Calculated properties

Task: estimate the r2SCAN result for SnCu3 (space group P6_3/mmc) (under +0.75% shear between [1-100] and [11-20]).
Answer: mean nearest-neighbour (NN) spacing 2.608 Å, shortest Sn nearest-neighbour distance 2.721 Å and longest Sn–neighbour distance in the first coordination sphere 2.779 Å

Q: What does r2SCAN+rVV10 give for Hf3WSe8 (space group P-6m2) (lattice parameters set to WHf3S8 values)?
A: The mean nearest-neighbour (NN) spacing is 2.598 Å and the average nearest-neighbor distance at the 3-coordinate Se site is 2.599 Å.

Q: What does r2SCAN give for Al3ScInN5 (space group R3m) (ε = +2.4% along [0001], all other strain components zero)?
A: The mean nearest-neighbour (NN) spacing is 1.963 Å, the shortest Sc nearest-neighbour distance is 2.044 Å and the longest Sc–neighbour distance in the first coordination sphere is 2.176 Å.

Q: What does r2SCAN give for Mg2NaKSi4O10F2 (space group C2/m) (ε = -4.5% along [100], all other strain components zero)?
A: The mean nearest-neighbour (NN) spacing is 1.771 Å, the shortest Si nearest-neighbour distance is 1.582 Å and the longest Si–neighbour distance in the first coordination sphere is 1.637 Å.

Task: estimate the PBEsol result for rock-salt gallium telluride (space group Fm-3m) (ε_biax = +2.25% in the (001) plane, all other strains zero).
Answer: mean nearest-neighbour (NN) spacing 2.897 Å, shortest Ga nearest-neighbour distance 2.897 Å and longest Ga–neighbour distance in the first coordination sphere 2.962 Å

Q: What does PBEsol give for Sn3Cd3S4Se2 (space group P3m1) (lattice parameters set to Pb3Sn3S4Se2 values)?
A: The mean nearest-neighbour (NN) spacing is 2.732 Å and the average nearest-neighbor distance at the 6-coordinate Cd site is 2.900 Å.

Task: estimate the r2SCAN result for LiCsGeF6 (space group P312) (lattice parameters set to RbLiGeF6 values).
Answer: mean nearest-neighbour (NN) spacing 1.936 Å and average nearest-neighbor distance at the 6-coordinate Cs site 2.816 Å

Q: What does HSE06 give for titanium orthosilicate (space group I-4m2) (lattice parameters set to TiGeO4 values)?
A: The mean nearest-neighbour (NN) spacing is 1.840 Å and the average nearest-neighbor distance at the 6-coordinate Si site is 1.846 Å.

Q: What does r2SCAN give for LaBa2S3 (space group P-3m1) (lattice parameters set to Ca2LaS3 values)?
A: The mean nearest-neighbour (NN) spacing is 2.849 Å and the average nearest-neighbor distance at the 6-coordinate Ba site is 2.931 Å.

Task: estimate the r2SCAN result for CaCd2Al2Se6 (space group P1) (on the lattice of CaMg2Al2Se6).
Answer: mean nearest-neighbour (NN) spacing 2.462 Å and average nearest-neighbor distance at the 4-coordinate Cd site 2.627 Å

Q: What does r2SCAN give for Ti5Sc (space group P-62m) (lattice parameters set to ScZr5 values)?
A: The mean nearest-neighbour (NN) spacing is 3.099 Å and the average nearest-neighbor distance at the 12-coordinate Ti site is 3.213 Å.

Task: estimate the r2SCAN result for GaAlBP3 (space group C2221) (on the lattice of GaAlBAs3).
Answer: mean nearest-neighbour (NN) spacing 2.219 Å and P-site bond distance averaged over the first neighbor shell 2.116 Å

Q: What does r2SCAN+D3(BJ) give for ordered WS1.5Te0.5 (space group P3m1) (ε = +2% along [11-20], all other strain components zero)?
A: The mean nearest-neighbour (NN) spacing is 2.461 Å, the shortest S nearest-neighbour distance is 2.405 Å and the longest S–neighbour distance in the first coordination sphere is 2.438 Å.

Task: estimate the r2SCAN+D3(BJ) result for HgO (space group P3221) (+3% biaxial strain in the (11-20) plane) (remark: doubtful).
Answer: mean nearest-neighbour (NN) spacing 2.030 Å, shortest Hg nearest-neighbour distance 2.030 Å and longest Hg–neighbour distance in the first coordination sphere 2.033 Å

Q: What does r2SCAN give for Ru3WSi4 (space group R3) (under +0.75% shear between [11-20] and [1-100])?
A: The mean nearest-neighbour (NN) spacing is 2.391 Å, the shortest W nearest-neighbour distance is 2.454 Å and the longest W–neighbour distance in the first coordination sphere is 2.896 Å.

Q: What does PBEsol give for AgSrBa2 (space group P4mm) (lattice parameters set to Ba2SrZn values)?
A: The mean nearest-neighbour (NN) spacing is 3.542 Å and the average nearest-neighbor distance at the 8-coordinate Ag site is 3.400 Å.